Computed values

clean monoclinic HfO₂(1̄11) surface, one impact of a neutral 25 eV Ar atom, θ = 30°, impact parameters 0.55 Å to Hf at 1.2 Å below the top and 1.68 Å to O at 0.6 Å below the top, T = 0 K, depth z positive into the slab from the highest host atom, z < 0 above it | r2SCAN molecular dynamics (remark: one trajectory, not a mean) | kinetic energy of the slab (at 121.5 fs) 4.17 eV